{"compound": "MgMnGe(001)", "space_group": "P4/nmm", "system": "t_film = 12.9 Å", "method": "GGA-PBE", "remark": "doubtful", "electron spin polarization in an energy window around EF [%]": -34.91}